Calculations on an O atom (neighbours Ga at 1.83 Å (which has 4 O), Ga at 1.92 Å (3 O), In at 2.18 Å (6 O); 3.03 Å from the defect) at an O vacancy holding one H (charge -1; as H on metal; the missing O was bonded to 2 Ga and 1 Zn; nearest metals Ga at 1.6 Å, Zn at 1.6 Å, Ga at 1.9 Å, Zn at 3.6 Å and Ga at 3.8 Å) in a-InGaZnO4 with r2SCAN (remark: not checked against measurements; a learned potential made the glass; metals trap two of the electrons, and in HSE06 such forms are almost never as stable as charge +1; includes a lasting rearrangement of the glass; without the cell's charged background, about 0.2 eV higher per unit of positive charge; with the core hole its sign may differ) yield an O 1s binding energy shift in the initial-state approximation, relative to the O mean in the pristine film of -0.06 eV and a change in the atom's initial-state O 1s binding energy on introducing the defect of -0.37 eV.